r²SCAN predicts that Nb6InSb (100) (space group Pm-3, No. 200) (Nb2Sb termination above Nb and, on the other side, Nb termination above Nb2In) has a mean surface energy γ of 2.07 J/m² and a mean surface stress (fxx + fyy)/2 (tension positive) of 2.5 N/m.
r²SCAN gives K2Mn3S4 (100) (space group P2/c, No. 13) (a half-occupied layer of K termination above 2 S) a mean surface energy γ of 0.32 J/m² and a mean surface stress (fxx + fyy)/2 (tension positive) of -0.3 N/m.
r²SCAN gives Ba3Al5 (10-11) (space group P63/mmc, No. 194) (Ba termination above Al and, on the other side, Ba termination above Ba and Al) a mean surface energy γ of 0.68 J/m² and a mean surface stress (fxx + fyy)/2 (tension positive) of 0.6 N/m.
r²SCAN predicts that the (11-20) surface of Zr6RhBi2 (space group P-62m) (ending in Zr over 2 Zr and, on the other side, ending in 2 Zr over RhBi2) has a mean surface energy γ of 1.41 J/m² and a mean surface stress (fxx + fyy)/2 (tension positive) of 0.4 N/m.